compound	method	result
Mo Σ3(111) GB with interstitial C at site 1	r2SCAN (VASP, on a learned potential's structure, cutoff ev: 450, mesh ang: 32, semicore: True)	segregation energy normalized by the number of defects -2.15 eV
a Σ5(310) grain boundary in Cu with its roomy atom taken out	LDA (CP2K, on a learned potential's structure, grid ry: 600, mesh ang: 28, transmission mesh ang: 130)	RA 0.347 fΩ m²
Si-segregated Σ5(210) boundary in Ir (interstitial position 1)	LDA (CP2K, on a learned potential's structure, grid ry: 600, mesh ang: 28, transmission mesh ang: 130)	RA 0.653 fΩ m²
As jump across Si(II)-O-Si(IV) bridge no. 21 (bond angle 148°) in model A of the SiO₂/Si(001) interface	r2SCAN (VASP, relaxed, force limit: 0.02, mesh: 4, spin orbit: False)	diffusion barrier 1.04 eV
W Σ11(332) GB with O and P co-segregated to interstitial sites 2 and 3 respectively	LDA (CP2K, on a learned potential's structure)	RA 1.734 fΩ m²
Mo Σ9(114) GB with S segregated to the spacious substitutional site	r2SCAN (VASP, on a learned potential's structure, cutoff ev: 450, mesh ang: 32, semicore: True)	segregation energy normalized by the number of defects -1.62 eV; grain boundary excess energy 0.89 J/m2
Ca migration along O-Si⁴⁺-O in a-SiO₂ under +2.0% strain (model A, around site 119, Si-O-Si angles 154° and 137°)	r2SCAN (CP2K, on a learned potential's structure)	formation energy (reference: atom in c-Si) -1.58 eV
O hopping along O-Si⁴⁺-O in amorphous SiO2, model E (around 14: Si-O-Si 117° and 120°) at -5.0% strain	r2SCAN (VASP, on a learned potential's structure)	diffusion barrier 1.20 eV
a-Pt₀.₅₀Si₀.₅₀/Si (contact sample 2, dopant: B_Si, plane 3, site 4, NN: 4 Si)	HSE06 + SOC	segregation energy with respect to a bulk site -0.07 eV; electron barrier height shift 0.471 eV
Σ17(410) grain boundary in Cu (structure 2) with substitutional C at the tight site	r2SCAN meta-GGA	segregation energy normalized by the number of defects -1.08 eV; grain boundary excess energy 0.56 J/m2; grain boundary excess volume 0.426 Å
Ru (101̄2) GB with C_i (site 1) + O_Ru (loose site)	r2SCAN (CP2K, on a learned potential's structure, mesh ang: 28, transmission mesh ang: 130)	RA 1.029 fΩ m²
insertion AlF + H₃Si–NH₂ → H₃Si–AlF–NH₂	CCSD(T) (PySCF, basis: cc-pV(T+d)Z)	insertion barrier ΔE‡ 70.88 kJ/mol
a Σ17(334) grain boundary in Mo with its tight atom taken out	r2SCAN meta-GGA	grain boundary excess volume 0.218 Å; RA 0.724 fΩ m²
insertion Al(SH) + H₃Si–GeH₃ → H₃Si–Al(SH)–GeH₃	MP2 (PySCF)	reaction energy E_rxn -104.56 kJ/mol
a Σ13(134) grain boundary in Mo with O in hole 1 and C in hole 3	LDA (CP2K, on a learned potential's structure)	RA 1.147 fΩ m²
F hop via Si³⁺-O-Si⁴⁺ at the Si(111)–SiO₂ interface (model A, crossing site 22, ∠Si-O-Si = 141°, ε = -2.4%, q = -1)	HSE06 (VASP, on relaxed structures, repeats: 2x1x1)	defect formation energy relative to the atom in c-Si and an equally charged host -2.27 eV